(101) surface of α-cristobalite SiO2 with 4.9 Q³ silanols/nm², band of the symmetric Si-H stretch of SiH2 bonded to I and O (one mode per cell) at the reacting site after the step O-H* + SiH2I2 → O-SiH2I* + HI, computational cell 1.6 nm² in area | DFT (PBEsol) (remark: not checked against measurements; the product may have lower forms) | IR band intensity per simulation cell (electric field along the surface normal) 4.7 km/mol
otherwise H-covered Si(110), band of the scissor of NH2 bonded to Si (one mode per cell) at the reacting site after the step NH3(g) → NH2* + H* (at two bonded surface atoms (bare Si and bare Si)), 1.3 nm² cell | r2SCAN+rVV10 (remark: not checked against measurements; this method's intensities are noisy on Si and Ge, and weak ones by twofold or more; the product may have lower forms) | IR band intensity per simulation cell (electric field along the surface normal) 8.1 km/mol
(0001) face of beta-Si3N4 carrying 6.0 OH sites and 6.0 NH sites per nm², band of the N-H stretch of hydrogen-bonded NH bonded to two Si (9 modes per cell), computational cell 1.5 nm² in area | r2SCAN+rVV10 (remark: not checked against measurements) | IR band intensity per simulation cell (electric field along the surface normal) 87 km/mol